## TaWZr₂C₄ [Pmm2, orthorhombic]
DFT-r2SCAN results
atomic volume: 12 Å³/atom

## Ga₄B₂As₃Sb₃ [P3m1, trigonal], under biaxial strain of +0.5% in the (0001) plane
N12 results
atomic volume: 22 Å³/atom

## Ba₈Ge₂AsP [I4/mmm, tetragonal]
PET-MAD-S 1.6 (machine-learned potential) results
atomic volume: 41 Å³/atom

## Co₂AgAl [P3m1, trigonal], under uniaxial strain of +2% in the [11̄00] direction
SevenNet-l3i5 (machine-learned potential) results
atomic volume: 14 Å³/atom